DFT results

1. a free-standing (110) film of 8 cation layers cut from polar orthorhombic (Pca21) ZrO2, polar axis c, at -3% biaxial strain, bare: r²SCAN+rVV10 (remark: not checked against measurements) in-plane stress along the cell's 4.93 Å edge (of the equally strained bulk crystal, positive if tensile) -12.08 GPa, in-plane stress perpendicular to the cell's 4.93 Å edge (of the equally strained bulk crystal, positive if tensile) -14.50 GPa, in-plane shear stress magnitude along the cell's 4.93 Å edge (of the equally strained bulk crystal) 0.02 GPa